Calculated properties

## wurtzite-phase Al₀.₆₇Sc₀.₃₃N(0001) layer between two molybdenum (110) contacts held at the same potential, 8 cation planes thick, ordered alloy with zigzag chains of the rarer cation, bcc Mo strained to fit the film, single domain, with Y in place of all the outermost cations at its top interface, polarized away from the top interface, at the interface that the polarization points toward
r2SCAN+rVV10 results
remark: not checked against measurements
N_contacts/A for Al(film)–Mo(electrode): 15.7 per nm²
min. contact length (film Al to electrode Mo): 2.74 Å
mean interfacial bond length between film Al and electrode Mo: 2.94 Å
N_contacts/A for Sc(film)–Mo(electrode): 15.7 per nm²
min. contact length (film Sc to electrode Mo): 2.77 Å
mean interfacial bond length between film Sc and electrode Mo: 3.42 Å